Computed values

Compound  Case  Functional  Remark  Solution energy at the lowest site (from the free gas, negative if bound, median over 5 cells) [eV]
amorphous SnO2  one H2O molecule  r2SCAN on r2SCAN+rVV10 geometries  not checked against measurements; a learned potential made the glass; for the intact gas, which may also react with the glass  -0.48